Simulation summary

compound	space group	functional	compression modulus [GPa]
Al4InN5	I-4	DFT-PBEsol	187
Al2Cu2SSe3	C2	PET-OMAD-S+D3(BJ) (machine-learned potential)	81